Computed values

Si4O5N2 on Si(001), Si dangling bond (backed by three Si, a centre of the Pb family) with Sb in place of the Si near the interface, 0.9 Å into the Si from interface 1; HISS (remark: one site in one model; not checked against measurements); passivation reaction energy (negative if exothermic) exchanging atoms with rhombohedral Sb and Si (Fermi level at mid-gap of Si) -0.43 eV